{"compound": "Ti₂Ge₅C₇", "space_group": "R3m, No. 160", "method": "PET-OMat-S+D3(BJ) (machine-learned potential)", "B_0 [GPa]": 167}